1. single-layer PtSe2 stacked on polar single-layer Al2Se3 with the α-In2Se3 structure, 1×1-on-1×1 interface, polar layer strained to the common lattice, its dipole toward PtSe2 relative to its dipole pointing away: optB86b-vdW (remark: not checked against measurements) Δ[φ(vacuum above) − φ(vacuum below)] 3.547 V, change in the interlayer electrostatic potential offset (mean over PtSe2 atoms minus mean over polar-layer atoms) 1.769 V